DFT results

crystal & space group & case & method & remark & result \\
\hline
Sr$_{12}$Si$_{3}$GeO$_{4}$ & Pm, #6 & -3% uniaxial strain parallel to [001] & r2SCAN & - & lattice parameter a 7.195 Å; b 10.15 Å; c 6.941 Å; theoretical density 4.167 g cm⁻³; mean NN distance 2.665 Å; distance from strontium to the closest atom in its first coordination shell 2.522 Å \\
Hf$_{2}$TiS$_{4}$Se$_{2}$ & P3m1, #156 & - & r2SCAN+D3(BJ) & - & cell volume per atom 22 Å^3/atom \\
Ni2GeSi & Pmc21 & +1.6% uniaxial strain along [100] & PBEsol & - & cell volume per atom 12 Å^3/atom \\
BaSc$_{2}$S$_{4}$O$_{12}$ & P$\bar{1}$, #2 & lattice parameters set to BaSc$_{2}$Se$_{4}$O$_{12}$ values & mBEEF & - & electron effective mass m* 1.73 m_0 \\
In$_{4}$GaP$_{3}$As$_{2}$ & Imm2, #44 & - & PBEsol & - & optical transition energy (median) 3.618 eV \\
Co2Pd2Cu3 & Imm2 & +2% uniaxial strain along [100] & MACE-MPA-0 (machine-learned potential) & - & cell volume per atom 13 Å^3/atom \\
NbCuNi & Pma2, #28 & - & MACE-MPA-0 (machine-learned potential) & - & cell volume per atom 14 Å^3/atom \\
Sr$_{5}$Bi$_{2}$OTe & P4/mmm, #123 & under 4.5 GPa pressure & GLLB-SC & - & calculated lowest direct band-gap energy E$_{dir}$ 1.753 eV \\
FrCsNaSb & P$\bar{3}$m1, #164 & - & vdW-DF-cx & - & cell volume per atom 45 Å^3/atom \\
Ta$_{5}$VCr$_{2}$ & I4/mmm, #139 & (110)-plane biaxial strain: +4.5% & AM05 & - & calculated electronic band gap 0.0 eV \\
BiIrTi₆ & Pm3̄ & - & vdW-DF-cx & - & cell volume per atom 17 Å^3/atom \\
Co3Ag2Cu2 & I4mm & - & PBEsol & - & cell volume per atom 13 Å^3/atom \\
PdGeS2Se & C2/m & +1.5% biaxial strain in the (010) plane & rev-vdW-DF2 & - & cell volume per atom 23 Å^3/atom \\
Tl2MnF6 & P-3m1 & - & r2SCAN & - & Debye temperature (elastic) 166.4 K \\
NiIr$_{2}$Ge$_{2}$ & P4/mbm, #127 & under 5 GPa pressure & PET-OMat-S (machine-learned potential) & - & cell volume per atom 14 Å^3/atom \\
monoclinic benzene (C$_{6}$H$_{6}$) & P2$_{1}$/c, #14 & (001)-plane biaxial strain: +3% & mTASK & doubtful & harmonic mean of the directional hole effective masses 3.788 m_0 \\
LaCe2Fe3Ge9 & Fmm2 & +1.5% biaxial strain in the (001) plane & r2SCAN & - & lattice parameter a 6.154 Å; b 18.47 Å; c 9.791 Å; theoretical density 7.404 g cm⁻³; mean NN distance 2.457 Å; distance from germanium to the closest atom in its first coordination shell 2.246 Å \\
SrAg$_{2}$SnS$_{3}$Se & P1, #1 & -0.75% uniaxial strain parallel to [010] & PBEsol & - & E(ε) − E(0) 0.158 meV atom⁻¹; axial stress under uniaxial loading (tensile positive) -0.251 GPa \\
ZrNbSi$_{2}$Bi$_{2}$ & P4mm, #99 & +1.2% uniaxial strain parallel to [001] & mBEEF & - & cell volume per atom 20 Å^3/atom \\
MgMnRh$_{2}$ & Fm$\bar{3}$m, #225 & - & PET-OMat-S (machine-learned potential) & not the ground state & polycrystalline longitudinal elastic wave velocity v$_{l}$ 5.121 km s⁻¹; polycrystalline transverse sound velocity 2.650 km s⁻¹; Debye temperature (elastic) 364.4 K \\
Pb$_{2}$HfTiO$_{6}$ & Fm$\bar{3}$m, #225 & - & PBEsol & - & softest optical mode frequency at q = 0 (negative if unstable) -131.8 1/cm \\
cubic PbTiO$_{3}$ & Pm$\bar{3}$m, #221 & - & r2SCAN+rVV10 & - & harmonic mean of the directional hole effective masses 0.448 m_0; optical transition energy (median) 5.572 eV \\
AlGa$_{4}$NP$_{4}$ & R3m, #160 & lattice parameters set to AlGa$_{4}$NAs$_{4}$ values & HSE06 & - & calculated electronic band gap 0.6 eV \\
SnZnSSe & Pmmn & - & PBEsol & - & theoretical density 5.758 g cm⁻³; mean NN distance 2.587 Å; lattice parameter a 3.809 Å; b 5.596 Å; c 7.987 Å; mean Zn-site bond distance (CN = 6) 2.647 Å \\